First-principles data

At the r²SCAN level, the (051) facet of Ni<sub>2</sub>Pd [Immm] shows a vacuum work function of 4.54 eV. At the r²SCAN level, the (023) facet of CuSZr<sub>3</sub> [Cmcm] shows a surface energy γ of 1.51 J m⁻². At the r²SCAN level, the (112) facet of CuGaPPd<sub>4</sub> [P4/mmm] shows a ΔE<sub>ads</sub> of undissociated H<sub>2</sub>S at the r²SCAN level of -0.60 eV. At the r2SCAN+rVV10 level, the (001) facet of AsSSi [Pnna] shows a surface energy γ of 0.14 J m⁻². At the PBEsol level, C<sub>3</sub>TaTi<sub>2</sub> [Pnma] shows a shear modulus of 219 GPa and a Young modulus of 526 GPa. At the G0W0@r2SCAN, before the exciton level, 2H-barium nickelate shows a calculated E<sub>g</sub> (G0W0, no excitonic correction) of 2.91 eV. At the HSE06 level, Li<sub>5</sub>P<sub>3</sub>Ti [C2/c] shows a ΔE<sub>f</sub> of -0.85 eV per atom. According to r2SCAN+rVV10, a neutral Te vacancy in TlBiTe2 [R-3m] (Te-rich) has a ΔE<sub>f</sub> of 1.90 eV. At the r2SCAN+rVV10 level, MoAl12 [Im-3] shows a volume of 16.4 Å^3/atom. According to r²SCAN, Ba<sub>24</sub>O<sub>48</sub>SW<sub>7</sub> [Fm-3m] has a volume of 17.0 Å^3/atom. At the r2SCAN+rVV10 level, BiLa<sub>3</sub>Ni<sub>3</sub> [Cmcm] shows an average formation energy E<sub>f</sub> for a vacancy set of 1.23 eV. At the r2SCAN+rVV10 level, BiPbTl<sub>3</sub> [C2/m] shows a ΔE<sub>f</sub> of -0.01 eV per atom.